crystal; symmetry; functional; volumetric mass density [g/cm^3]; E_hull (compound itself excluded from the hull) [meV per atom]
iron vanadium oxide FeV₂O₆; No. 15; r2SCAN+U; 3.43; 15